Calculated properties

crystal, symmetry, system, theory, result
AuCrSc2C, "Cmmm, no. 65", magnetic moments in a 120° spiral, LDA, density of states within about 0.4 eV of the Fermi level 0.803 states/eV per atom; largest spin moment on one atom 1.135 μB
Hf7TaN4, "P3m1, no. 156", -, LDA, density of states within about 0.4 eV of the Fermi level 0.610 states/eV per atom
Cr3C, "Pnma, no. 62", -, r²SCAN, density of states within about 0.4 eV of the Fermi level 0.765 states/eV per atom; shear modulus (Hill average) 156.3 GPa; Young's modulus (Hill average) 401.4 GPa; Poisson's ratio (Hill average) 0.284; longitudinal speed of sound in a polycrystal 8.427 km/s; transverse speed of sound in a polycrystal 4.627 km/s
FeZn13, C2/m, +2.4% biaxial strain in the (001) plane, HSE12s, density of states within about 0.4 eV of the Fermi level 0.210 states/eV per atom
NiCo3Lu2Si4, "C222, no. 21", -, BEEF-vdW, density of states within about 0.4 eV of the Fermi level 0.640 states/eV per atom
CoNi3Ge2, P3m1, on the lattice of PtNi3Ge2, r²SCAN, density of states within about 0.4 eV of the Fermi level 0.589 states/eV per atom; spin polarisation near the Fermi level -25.68 %; largest spin moment on one atom 1.478 μB
UPt4B, P6/mmm, +1% biaxial strain in the (11-20) plane, PBEsol, "density of states within about 0.4 eV of the Fermi level 1.415 states/eV per atom; spin polarisation near the Fermi level 74.53 %; largest spin moment on one atom 2.062 μB; energy relative to the unstrained cell 3.122 meV/atom; mean in-plane stress, positive in tension 3.429 GPa"
Ni3Ti-type Pt3Ti, -, +1.5% biaxial strain parallel to (10-10), r²SCAN, "density of states within about 0.4 eV of the Fermi level 0.516 states/eV per atom; energy relative to the unstrained cell 9.185 meV/atom; mean in-plane stress, positive in tension 6.358 GPa"